DFT results

Task: estimate the HSE06 on r2SCAN geometries result for an H atom (of a hydroxyl; nearest O at 0.974 and 2.00 Å; its O has Zn at 1.96 Å (which has 5 O), Zn at 2.11 Å (5 O), In at 2.26 Å (5 O)) at interstitial H (charge +1; as a hydroxyl; nearest metals Zn at 2.3 Å, Zn at 2.4 Å, In at 2.5 Å, Ga at 2.7 Å and Ga at 3.4 Å) in low-density non-crystalline InGaZnO4 (mass density 5.53 g/cm³) (remark: such values missed their lab check, which had only other elements; a learned potential made the glass).
Answer: quadrupole coupling C_Q of ²H 0.274 MHz and field-gradient asymmetry η 0.03